First-principles data

We ran vdW-DF-cx on Pt3GeSi2 [Cm] and found that its atomic volume is 16.6 A^3/atom.